Formula, Symmetry, Method, Result
CaSeO4 (calcium selenate), "I41/a, No. 88", PBEsol, theoretical smallest direct gap 3.520 eV
ordered Sn0.5Ge0.5Se2, "P2/m, No. 10", PBE+D3(BJ), lattice constant a 5.929 Å; lattice constant b 3.720 Å; lattice constant c 6.466 Å; density 5.906 g/cm³; mean distance to the nearest neighbour 2.619 Å; β of the conventional cell 90.03 °